Simulation summary

crystal, space group, case, theory, result
Ag1 Y1, #194, -, PBEsol, average DOS within approximately ±0.2 eV of the Fermi level 0.921 states/eV per atom; shear modulus (VRH average) 8.36 GPa; VRH-averaged elastic modulus E 24.01 GPa; elastic modulus C11 64.19 GPa; elastic modulus C12 62.17 GPa; elastic modulus C13 61.81 GPa
In1 Ti5, #189, +1% isotropic strain within the (0001) plane, r2SCAN, average DOS within approximately ±0.2 eV of the Fermi level 0.823 states/eV per atom; total energy per atom referenced to zero strain 2.527 meV atom⁻¹; mean biaxial stress (tension positive) 2.243 GPa
In6 Ir1, #123, "+3% (110) biaxial strain, out-of-plane dimension fixed", HISS, average DOS within approximately ±0.2 eV of the Fermi level 0.414 states/eV per atom; total energy per atom referenced to zero strain 16.42 meV atom⁻¹; mean biaxial stress (tension positive) 3.211 GPa
In1 Lu1 Sc1 Zn1, #139, -1.5% isotropic strain within the (110) plane, HSE06, average DOS within approximately ±0.2 eV of the Fermi level 0.504 states/eV per atom; total energy per atom referenced to zero strain 2.036 meV atom⁻¹; mean biaxial stress (tension positive) -1.156 GPa